Computed values

| Crystal | Symmetry | Functional | Result |
|---|---|---|---|
| LaYBi2 | R-3m | r2SCAN+rVV10 | absorption cross section per unit volume of a small sphere in water from 400 to 700 nm 11 μm²/μm³; absorption cross section per unit volume of a small sphere in water from 700 to 1350 nm 4.4 μm²/μm³ |
| SrAg2ZnAl | Imm2 | DFT-r2SCAN | formation energy from the elements -0.21 eV/atom |
| barium manganese arsenide (BaMn2As2) | I4/mmm | DFT-r2SCAN | formation energy from the elements -0.99 eV/atom |
| TiVCu4Zn2 | P4/mmm | DFT-r2SCAN | number of electrons in occupied 3d states per Zn atom 10; occupied Zn 3d band centre relative to E_F -7.44 eV |